{"formula": "Al7InN8", "sg": "Cm, monoclinic", "case": "Al-site Bi, an ordered alloy, on the 2a site with 4 N neighbours at a mean 1.91 Å", "xc": "r²SCAN", "Bi–N nearest-neighbour bond length for charge -1 [Å]": 2.28, "Bi displacement from the ideal lattice site, charge state -1 [Å]": 0.17}